DFT results

compound & symmetry & theory & result \\
\hline
rock-salt MgSe & Fm-3m & r2SCAN+rVV10 & shear modulus of elasticity 48 GPa; elastic modulus 116 GPa \\
hexagonal Sc6MnBi2 intermetallic & P-62m & DFT (r2SCAN) & ΔHf -0.50 eV/atom \\